HSE06 on r2SCAN geometries predicts that an O atom (bonded to 2 In and 1 Ga; 2.97 Å from the defect) at interstitial H (charge -1; as a hydroxyl; nearest metals In at 2.3 Å, Ga at 2.5 Å, In at 2.5 Å, Ga at 2.8 Å and Zn at 3.0 Å) in a-InGaZnO4 (cooling rate 3 K/ps) (remark: such values missed their lab check; a learned potential made the glass; metals trap two of the electrons, and in HSE06 such forms are almost never as stable as charge +1) has a ¹⁷O NMR quadrupolar coupling parameter C_Q of 5.14 MHz.